{"formula": "trigonal Li3SmSb2", "sg": "P-3m1", "case": "Li_Sm", "xc": "hybrid DFT (HSE06)", "remark": "further charges may be stable; 4f levels left out", "transition level above valence band (0/-1) [eV]": 0.00, "transition level below conduction band (0/-1) [eV]": 0.07, "transition level above valence band (-1/-2) [eV]": 0.02, "transition level below conduction band (-1/-2) [eV]": 0.06}
{"formula": "orthorhombic RbLaF4(100) surface", "sg": "Pnma", "case": "terminated by half a layer of F, with F beneath, from the bulk band edges", "xc": "DFT (r2SCAN)", "ionization energy [eV]": 8.45}